According to transition-state theory on optB88-vdW//r²SCAN+rVV10, the reaction N-H* + SiMe3(NMe2) → N-SiMe3* + HNMe2 (SiMe3(NMe2) = (dimethylamino)trimethylsilane) on NH₂-covered SiO₂(101) in the α-cristobalite phase with an areal density of 4.9 NH₂/nm² (10 Pa gas pressure, 1.63 nm² cell) (remark: r2SCAN+rVV10 missed its lab check on sticking probabilities; the slab has a lower form; the surface is metastable, as it has a lower form) has a log10 of net reaction events per site per second at 150 °C, disregarding competing reactions of -9.1, a log10 of net reaction events per site per second at 250 °C, disregarding competing reactions of -7.9, a log10 of net reaction events per site per second at 350 °C, disregarding competing reactions of -7.0 and a log10 of net reaction events per site per second at 450 °C, disregarding competing reactions of -6.4.